Task: estimate the DFT-PBEsol result for a single W adatom at a close-packed step of Nb(110) (remark: the adatom is metastable, as it's lower once it enters or rearranges the surface).
Answer: energy at the lower step edge relative to the terrace -1.353 eV